HSE06 on r2SCAN+rVV10 geometries run on O-deficient, Ga-doped monoclinic Hf₀.₅Zr₀.₅O₂ (P21/c), 12.5% of cation sites holding Ga and 3.12% of O sites empty for charge neutrality, stress-free, one quasi-random Hf14Zr14Ga4O62 cell (remark: not checked against measurements) finished: energy above the polar orthorhombic phase (Pca2_1) = -60.0 meV per formula unit
r2SCAN+rVV10 run on antipolar o-Hf₀.₅Zr₀.₅O₂ (Pbca) with Ti substituted at 3.12% of the cation sites, stress-free, one quasi-random Zr16Hf15TiO64 cell (remark: not checked against measurements) finished: energy above the polar orthorhombic phase (Pca2_1) = -15.6 meV per formula unit
r2SCAN run on non-polar orthorhombic (Pbcn) HfO₂ with W on 6.25% of the cation sites and charge-compensating vacancies on 3.12% of the cation sites, stress-free, one quasi-random Hf29W2O64 cell (remark: not checked against measurements) finished: energy above the polar orthorhombic phase (Pca2_1) = 2.6 meV per formula unit
r2SCAN run on Ce-doped Pbcn Hf₀.₂₅Zr₀.₇₅O₂ (3.12 cat.% Ce), stress-free, one quasi-random Zr24Hf7CeO64 cell (remark: not checked against measurements) finished: energy above the polar orthorhombic phase (Pca2_1) = 59.9 meV per formula unit
LDA run on titanium-doped HfO₂, monoclinic P21/c polymorph, 18.8% cation-site doping, stress-free, one quasi-random Hf26Ti6O64 cell (remark: not checked against measurements) finished: energy above the polar orthorhombic phase (Pca2_1) = -65.4 meV per formula unit
r2SCAN run on antipolar HfO₂ (orthorhombic, Pbca, No. 61) with an overall Ce cation-site occupancy of 12.5% and dopants filling consecutive cation planes in sequence parallel to the polar phase's ac plane, stress-free, Hf28Ce4O64 cell (remark: not checked against measurements) finished: energy above the polar orthorhombic phase (Pca2_1) = -8.1 meV per formula unit
HSE06 on r2SCAN+rVV10 geometries run on non-polar orthorhombic (Pbcn) Hf₀.₅Zr₀.₅O₂ with Mo on 12.5% of the cation sites and charge-compensating vacancies on 6.25% of the cation sites, stress-free, one quasi-random Zr14Hf12Mo4O64 cell (remark: not checked against measurements) finished: energy above the polar orthorhombic phase (Pca2_1) = -16.9 meV per formula unit
PBEsol run on antipolar o-HfO₂ (Pbca) doped with 3.12 cat.% Gd and with F on 1.56% of the anion sites, stress-free, one quasi-random Hf31GdO63F cell (remark: not checked against measurements) finished: energy above the polar orthorhombic phase (Pca2_1) = -15.1 meV per formula unit
HSE06 on r2SCAN+rVV10 geometries run on Sc-substituted Pbca HfO₂ (antipolar orthorhombic), Sc/(all cations) = 12.5%, compensating O vacancy site fraction = 3.12%, stress-free, one quasi-random Hf28Sc4O62 cell (remark: not checked against measurements) finished: energy above the polar orthorhombic phase (Pca2_1) = -5.3 meV per formula unit
HSE06 on r2SCAN+rVV10 geometries run on monoclinic La:ZrO₂ (space group P21/c) with 6.25% La on the cation sublattice, 1.56% compensating vacancies on the O sublattice and sequential dopant filling of adjacent cation layers perpendicular to the polar phase's c axis, stress-free, Zr30La2O63 cell (remark: not checked against measurements) finished: energy above the polar orthorhombic phase (Pca2_1) = -33.9 meV per formula unit
r2SCAN+rVV10 run on lanthanum and niobium co-doped ZrO₂, antipolar orthorhombic phase (Pbca), at 6.25% and 6.25% of cation sites, respectively, stress-free, one quasi-random Zr28La2Nb2O64 cell (remark: not checked against measurements) finished: energy above the polar orthorhombic phase (Pca2_1) = -12.7 meV per formula unit
r2SCAN run on non-polar orthorhombic (Pbcn) Hf0.5Zr0.5O2 with Bi on 12.5% of the cation sites and compensating vacancies on 3.12% of the O sites, stress-free, one quasi-random Hf14Zr14Bi4O62 cell (remark: not checked against measurements) finished: energy above the polar orthorhombic phase (Pca2_1) = 23.3 meV per formula unit